First-principles data

We ran HSE on NaNbO2F2 (space group P21/c) and found that its theoretical least direct gap is 5.10 eV. When NaCu2S2 (space group Pnnm) is calculated with r2SCAN+rVV10, for the best-conducting or the mean polarisation, the energy of the lowest plasmon for the best-conducting or the mean polarisation is 2.07 eV. When ThZnP2 (space group P3m1) is calculated with HSE, the volume is 24.0 Å³/atom. When Cs4Te2Cl3 (space group I4/mmm) is calculated with r2SCAN+rVV10, the width of the clear window above the lowest plasmon is 1.48 eV, the width of the hyperbolic range of photon energy is 2.38 eV, the chroma C* is 36, the lightness L* is 81, the redness a* is -10 and the yellowness b* is 35. We ran r²SCAN on CsTaS3 (space group P63mc) and found that its density-of-states mass of the electrons is 1.98 mₑ, its electron mass in the lightest direction is 1.28 mₑ, its electron mass in the heaviest direction is 2.25 mₑ, its electrons' distance to the next band at their edge is 1.35 eV, its density-of-states mass of the holes is 1.34 mₑ and its hole mass in the lightest direction is 1.35 mₑ. We ran r²SCAN on SrS2 (space group I4/mcm) and found that its density-of-states mass of the electrons is 2.08 mₑ, its electron mass in the lightest direction is 0.43 mₑ, its electron mass in the heaviest direction is 1.72 mₑ, its electrons' distance to the next band at their edge is 0.76 eV, its density-of-states mass of the holes is 0.71 mₑ and its hole mass in the lightest direction is 0.40 mₑ. When Rh2IrZnAl2 (space group P4/mmm) is calculated with r²SCAN, the energy of formation is -0.95 eV/atom. We ran HSE on LiAs (space group P212121) and found that its theoretical least direct gap is 1.52 eV. We ran PBEsol, harmonic on KAgBi2S4 (space group Cmc21) and found that its mean force constant of Ag by PBEsol is 60 N/m. We ran GGA-PBEsol on TbNbO4 (space group C2/c) and found that its mean linear thermal expansion at 300 K in the full quasi-harmonic approximation by PBEsol is 9.5 10⁻⁶/K and its share of the positive part of the expansion at 300 K that modes with a negative Grüneisen parameter cancel, by PBEsol is 0.0 %. When TlSbS2 (space group Cm) is calculated with r2SCAN+rVV10, the density-of-states mass of the electrons is 0.38 mₑ, the electron mass in the lightest direction is 0.17 mₑ, the electron mass in the heaviest direction is 0.23 mₑ, the electrons' distance to the next band at their edge is 1.29 eV, the density-of-states mass of the holes is 0.20 mₑ and the hole mass in the lightest direction is 0.18 mₑ. When LuScAl2O6 (space group Pmc21) is calculated with r²SCAN, the density is 6.39 g/cm³, the energy above competing phases is 31 meV/atom and the cohesive energy is 6.84 eV/atom. We ran optB88-vdW on CaMg2I3Br3 (space group P31m) and found that its volume is 32.5 Å³/atom. We ran HSE on Cu3VTe2S2 (space group Cmm2) and found that its theoretical least direct gap is 1.59 eV. We ran r²SCAN on CuAlSeS (space group I212121) and found that its density is 4.20 g/cm³, its energy above competing phases is 9 meV/atom and its cohesive energy is 4.10 eV/atom. When ScGaBr6 (space group P312) is calculated with r2SCAN+D4, the density is 4.15 g/cm³ and the energy above competing phases is 44 meV/atom.